compound  system  theory  remark  O 1s BE shift (initial state only) vs. mean O BE of the defect-free film [eV]  O 1s binding energy shift in the initial-state approximation, relative to the same atom without the defect [eV]
amorphous InGaZnO₄  O atom (bonded to 2 In, 1 Ga and 1 Zn; 3.43 Å from the defect) at interstitial H (charge -1; as a hydroxyl; nearest metals Zn at 2.4 Å, Ga at 2.7 Å, In at 2.8 Å, In at 2.9 Å and Zn at 3.3 Å)  r2SCAN  not checked against measurements; a learned potential made the glass; metals trap two of the electrons, and in HSE06 such forms are almost never as stable as charge +1; includes a lasting rearrangement of the glass; without the cell's charged background, about 0.2 eV higher per unit of positive charge; with the core hole its sign may differ  0.34  0.63